1. surface step CH3NCCH* + O* → CH2NCCH* + OH* on the (10-11) face of ruthenium: optB88-vdW//rev-vdW-DF2 (remark: not checked against measurements) reaction energy (each species adsorbed separately) 0.60 eV
2. amorphous HfO2 on amorphous SiO2, O atom (bonded to 3 Hf at 2.02 to 2.11 Å; 2.3 Å from the defect's centre; 1.2 Å into the amorphous HfO2 from the interface) at interstitial H (charge -1; 3.0 Å into the amorphous HfO2 from the interface) in a stack: r2SCAN ΔSCF on HSE06 geometries (remark: atoms' shifts narrowly missed their lab check; one small model of the interface) core-level O 1s binding-energy shift (relative to the same atom without the defect) -0.60 eV
3. gas-phase reaction Rh(Me-amd)(CO)2 + H2 → RhH(CO)2 + HMe-amd, Me-amd: N,N'-dimethylacetamidinato: PBE0-D3(BJ) (remark: not checked against measurements) reaction enthalpy at 298 K 119.4 kJ/mol, reaction entropy at 298 K and 1 bar 70 J/(mol K)
4. N–Rb pair (neutral atoms, isolated), lowest electronic state found, spin-unrestricted: scalar-relativistic r2SCAN expectation value of S² (0.15 Å apart) 2.00, expectation value of S² (0.2 Å apart) 2.00, expectation value of S² (0.25 Å apart) 2.01, expectation value of S² (0.3 Å apart) 0.40, expectation value of S² (0.35 Å apart) 0.71, expectation value of S² (0.4 Å apart) 2.00
5. surface step CCHCH2CHCCH2CH2CHO* + O* → CCHCH2CHCCH2CH2CO* + OH* on the (111) face of iridium: rev-vdW-DF2 C-H distance in the transition state (breaking bond) 1.27 Å, H-O distance in the transition state (forming bond) 1.39 Å, magnitude of the transition state's imaginary frequency (rigid slab) 1010 cm-1, net Bader charge on the adsorbate in the transition state -1.42 e, zero-point correction to the forward barrier -0.16 eV
6. SiO2 on Si0.75Ge0.25(001) pseudomorphic to Si, Si atom (bonded to 3 O at 1.64 to 1.66 Å and 1 Si at 2.51 Å; 1.3 Å from the defect's centre; 3.7 Å into the amorphous SiO2 from the interface) at an O vacancy (charge 0; 4.5 Å into the amorphous SiO2 from the interface) in a stack: PBEsol ΔSCF on HSE06 geometries (remark: atoms' shifts narrowly missed their lab check; one small model of the interface; the alloy is an ordered stand-in; a final state kept from drawing electrons into an empty level; the frozen core made Si's shifts 12% too large in test molecules) core-level Si 2p binding-energy shift (relative to the same atom without the defect) -0.50 eV, initial-state part of the Si 2p shift (relative to the same atom without the defect) -0.01 eV, final-state (screening) part of the Si 2p shift (relative to the same atom without the defect) -0.49 eV
7. OH-terminated amorphous SiO2 (4.1 OH nm⁻²), reaction Ru(chd)(CO)3 → Ru(chd)(CO)2* + CO (Ru(chd)(CO)3 = tricarbonyl(1,3-cyclohexadiene)ruthenium) at a full inhibitor layer of acetic acid (bound by AcOH + OH* → C2H3O2* + H2O; 3.4 per nm²), less one molecule per cell,, 1.45 nm² cell, gas at 10 Pa: transition-state theory on r2SCAN+rVV10 (remark: not checked against measurements; one patch of a glass that a learned potential made; the slab has a lower form; with estimated vibrations) log10 of the rate constant of desorption of the gaseous product in s⁻¹ (250 °C) 12.2, log10 of the reaction probability per collision (250 °C) -13.8
8. amorphous indium zinc oxide with an atomic In:Zn ratio of 1:1, O atom (bonded to 2 In and 2 Zn at 1.95 to 2.21 Å), defect-free, quenched sample 1: r2SCAN with semicore states (remark: such values missed their lab check; a learned potential made the glass) quadrupole coupling C_Q of ¹⁷O 1.28 MHz